DFT results

protonolysis reaction BF$_{2}$CH$_{3}$(g) + HF(g) → BF$_{3}$(g) + CH$_{4}$(g) by PBE0-D3(BJ)//ωB97X-D3(BJ) -> ΔH$_{r}$(T = 298 K) -120.8 kJ mol⁻¹